monoclinic Ga4Zn7Y3 (C2/m), fluorine interstitial / r²SCAN / Eb of one added F atom: 3.27 eV / lattice volume expansion due to a single fluorine interstitial: 11.1 Å^3 / change in the cell's net magnetic moment due to a single fluorine interstitial: 0.00 Bohr magnetons
Nb5Si3 (P63/mcm), interstitial F / r²SCAN / Eb of one added F atom: 2.47 eV / lattice volume expansion due to a single fluorine interstitial: 5.4 Å^3 / change in the cell's net magnetic moment due to a single fluorine interstitial: 0.00 Bohr magnetons
tetragonal Al6MoTi (P4/mmm), fluorine interstitial / r²SCAN / Eb of one added F atom: 0.93 eV / lattice volume expansion due to a single fluorine interstitial: 15.8 Å^3 / change in the cell's net magnetic moment due to a single fluorine interstitial: 0.00 Bohr magnetons
tetragonal In3AgP2Te2 (P-4m2), fluorine interstitial / r²SCAN+rVV10 (remark: may include the filling of a band) / Eb of one added F atom: 3.15 eV